DFT results

O vacancy close to the interface between SiO2 and 4H-SiC(1-100), 1.2 Å into the amorphous SiO2 from interface 2, at a site bonded to 2 Si
functional: TASK
remark: one site in one model; a metastable level in HSE06; the defect moves or rebonds away from this site; the same calculation in HSE06 missed its lab check
transition level above valence band of 4H-SiC (0/-1): 2.15 eV
transition level above valence band of 4H-SiC (-1/-2): 2.00 eV